First-principles data

When Pd substituting for Ge (Pd_Ge) in rutile germanium oxide [No. 136] (charge -1, spin 1/2, about C2h symmetry, nucleus: Ge with 6 O at 1.87 to 1.92 Å, 3.42 Å from the atom with the most spin, mean of 2 alike) is calculated with DD-PBE0 on HSE06 geometries, the C_Q(⁷³Ge) is 13.4 MHz and the atomic spin population (Voronoi partitioning) is 0.001 electrons.
We ran PBEsol on HSE06 geometries on a Ge–Zr defect pair (Ge_Al–Zr_Al) in sapphire (aluminium oxide) (charge -1, spin 1/2, about C3 symmetry, nucleus: Ge with 3 O at 2.00 to 2.01 Å, part of the defect and with the most spin) and found that its C_Q(⁷³Ge) is 113 MHz and its atomic spin population (Voronoi partitioning) is 0.381 electrons.
When a Ge–N defect pair (Ge_Al–N_i) in aluminum nitride (charge +1, spin 1/2, about Cs symmetry, nucleus: Ge with 4 N at 1.83 to 1.86 Å, part of the defect, 1.83 Å from the atom with the most spin) is calculated with PBEsol on HSE06 geometries, the C_Q(⁷³Ge) is -18.2 MHz and the atomic spin population (Voronoi partitioning) is -0.002 electrons.
We ran HSE06 hybrid DFT on a Ge–Si defect pair (Ge_Zr–Si_Zr) in monoclinic zirconium oxide [No. 14] (charge +1, spin 1/2, about C1 symmetry, nucleus: Ge with 5 O at 1.80 to 1.93 Å, part of the defect, 4.77 Å from the atom with the most spin) and found that its C_Q(⁷³Ge) is -23.0 MHz, its η_Q is 0.13 and its atomic spin population (Voronoi partitioning) is 0.000 electrons.
When a Ge–Si defect pair (Ge_Y–Si_Y) in cubic yttrium(III) oxide (charge +1, spin 1/2, on the Y site with 6 O at a mean 2.28 Å and the Y site with 6 O at a mean 2.28 Å, about C1 symmetry, nucleus: Ge with 3 O at 1.82 to 1.89 Å, part of the defect and with the most spin) is calculated with r2SCAN on HSE06 geometries (remark: this charge is never the stable one; the sign means little, as η is near 1), the C_Q(⁷³Ge) is 20.8 MHz.
We ran HSE06 hybrid DFT on a Fe–Ge defect pair (Fe_Ga–Ge_Ga) in beta-gallia [No. 12] (charge +1, spin 5/2, on the Ga site with 4 O at a mean 1.84 Å and the Ga site with 6 O at a mean 2.00 Å, about C1 symmetry, nucleus: Ge with 4 O at 1.75 to 1.77 Å, part of the defect, 3.51 Å from the atom with the most spin) (remark: the sign means little, as η is near 1) and found that its C_Q(⁷³Ge) is 19.3 MHz and its η_Q is 0.96.
When a Ge–vacancy defect pair (Ge_La–V_La) in hexagonal lanthanum(III) oxide [No. 164] (charge -1, spin 1/2, about C1 symmetry, nucleus: Ge with 4 O at 1.76 to 1.79 Å, part of the defect, 3.37 Å from the atom with the most spin) is calculated with r2SCAN on HSE06 geometries (remark: this charge is never the stable one), the C_Q(⁷³Ge) is -18.5 MHz and the atomic spin population (Voronoi partitioning) is -0.002 electrons.
We ran r2SCAN on HSE06 geometries on a C–Ge defect pair (C_Si–Ge_Si) in beta-silicon nitride (charge -1, spin 1/2, about C1 symmetry, nucleus: Ge with 4 N at 1.81 to 1.88 Å, part of the defect, 3.02 Å from the atom with the most spin) and found that its C_Q(⁷³Ge) is 15.7 MHz and its atomic spin population (Voronoi partitioning) is 0.048 electrons.